## ScVC₂ (space group No. 166)
r²SCAN results
mean density of states in a window of roughly ±0.4 eV centred on EF: 0.222 states/eV per atom

## Hf₂CN (space group No. 164), Zr_{Hf}, 1 in 18
GGA-PBEsol results
mean density of states in a window of roughly ±0.4 eV centred on EF: 0.297 states/eV per atom